Simulation summary

Crystal & Symmetry & Theory & Remark & G$_{Hill}$ [GPa] & E$_{VRH}$ [GPa] & C11 [GPa] & C12 [GPa] & C13 [GPa] & C33 [GPa] \\
\hline
Mn$_5$Ge & R32, rhombohedral & r²SCAN & not the ground state; doubtful & 57.35 & 138.7 & 141.9 & 53.53 & 38.30 & 171.3 \\